First-principles data

ZnCdNi2O4 in #8
functional: GGA-PBE
remark: not the ground state
mean distance from the Ni site to its 4 nearest neighbours: 2.026 Å